Pb1 S2 Sn1 (P-1) by HSE06 hybrid DFT -> calculated gap between the highest occupied and lowest unoccupied levels 0.157 eV
Ge3 Si3 Sn1 (Cm), Mn substitutional on Si (site 5 of 6), substituted fraction x = 1/18 by HSE06 hybrid DFT (remark: doubtful: the moment doesn't fit the electron count, so bands are partly filled on this k-mesh) -> calculated gap between the highest occupied and lowest unoccupied levels 0.000 eV, cell spin magnetic moment 4 μ_B, maximum local spin moment 4.126 μ_B
Mo4 S7 Te1 (P3m1) by DFT-LDA -> calculated gap between the highest occupied and lowest unoccupied levels 0.079 eV
Cd5HgSe6 (Cm), As substituting for Se (site 4 of 6), 1 in 18 by HISS -> calculated gap between the highest occupied and lowest unoccupied levels 0.718 eV, cell spin magnetic moment 1 μ_B, maximum local spin moment 0.412 μ_B
KBrF4 (I4/mcm), neutral F vacancy, 24-atom cell by HSE06 hybrid DFT -> calculated gap between the highest occupied and lowest unoccupied levels 2.738 eV, cell spin magnetic moment 1 μ_B, maximum local spin moment 0.364 μ_B
Pb1 Sn3 Te4 (Cmmm), Bi substitutional on Sn (site 1 of 2), substituted fraction x = 1/12 by HSE06 hybrid DFT -> calculated gap between the highest occupied and lowest unoccupied levels 0.000 eV
Ge1 S2 (P42/nmc), W substitutional on Ge, substituted fraction x = 1/8 by optB88-vdW -> calculated gap between the highest occupied and lowest unoccupied levels 0.000 eV
Fr2NaTlCl6 (Fm-3m), Br substituting for Cl, 4.17% Br by r2SCAN meta-GGA -> calculated gap between the highest occupied and lowest unoccupied levels 2.138 eV
Ga3 In4 Sb7 (R3) by DFT (PBEsol) -> calculated gap between the highest occupied and lowest unoccupied levels 0.000 eV
Ga1 In6 N8 Sc1 (C2/m), neutral vacancy on the N sublattice (site 4 of 4), 32-atom supercell by r²SCAN+D3(BJ)-ATM -> calculated gap between the highest occupied and lowest unoccupied levels 0.000 eV
chalcopyrite AgGaSe2 (I-42d), Sn substituting for Ga, 1 in 8 by DFT (PBEsol) -> calculated gap between the highest occupied and lowest unoccupied levels 0.000 eV
Cd1 Hg3 S1 Te3 (Amm2), Cl substitutional on S, substituted fraction x = 1/4 by r²SCAN+SOC -> calculated gap between the highest occupied and lowest unoccupied levels 0.000 eV
H6Cu3ZnO6Cl2 (P-3m1), neutral O vacancy, 36-atom cell by HSE06 hybrid DFT -> calculated gap between the highest occupied and lowest unoccupied levels 1.826 eV, cell spin magnetic moment 4 μ_B, maximum local spin moment 0.771 μ_B
Mo3 Te8 V1 (P-6m2), Sb substitutional on Te (site 3 of 4), substituted fraction x = 1/24 by r²SCAN+rVV10 (remark: doubtful: the moment doesn't fit the electron count, so bands are partly filled on this k-mesh) -> calculated gap between the highest occupied and lowest unoccupied levels 0.000 eV
O6 Sr1 W2 (C2/m), neutral vacancy on the O sublattice (site 1 of 2), 27-atom supercell by r²SCAN+rVV10 -> calculated gap between the highest occupied and lowest unoccupied levels 0.743 eV
As1 In1 by TM -> calculated gap between the highest occupied and lowest unoccupied levels 0.000 eV
Cd1 Mg1 Se2 (P3m1), P substitutional on Se (site 5 of 6), substituted fraction x = 1/24 by M05 (remark: doubtful) -> calculated gap between the highest occupied and lowest unoccupied levels 1.655 eV
Mo1 O4 P1 (Cmcm), vanadium substitutional on Mo, substituted fraction x = 1/8 by LC-ωPBE (remark: not the ground state) -> calculated gap between the highest occupied and lowest unoccupied levels 7.896 eV, cell spin magnetic moment 23 μ_B, maximum local spin moment 2.029 μ_B
Ge5 Si3 (P-4m2), P substitutional on Ge (site 3 of 3), substituted fraction x = 1/20 by HSE06 hybrid DFT -> calculated gap between the highest occupied and lowest unoccupied levels 0.000 eV
Ge13 Sn3 (Cm), Sb substitutional on Sn (site 1 of 3), substituted fraction x = 1/6 by MS-B86bl -> calculated gap between the highest occupied and lowest unoccupied levels 0.000 eV
Al2 K1 Na1 Si2 (P4mm), Ga substitutional on Al, substituted fraction x = 1/16 by r²SCAN+D3(BJ) -> calculated gap between the highest occupied and lowest unoccupied levels 0.000 eV
Be1 Se8 (P1), dopant pair: middle by DFT-LDA -> calculated gap between the highest occupied and lowest unoccupied levels 0.196 eV
Ge2 S1 Sb4 Te7 (Cm), neutral Sb antisite on the Ge site (6-fold site), 42-atom supercell by HSE06 hybrid DFT -> calculated gap between the highest occupied and lowest unoccupied levels 0.000 eV
CdSnAsSb (I212121), P substituting for Sb, 12.5% P by r²SCAN+D3(BJ) -> calculated gap between the highest occupied and lowest unoccupied levels 0.000 eV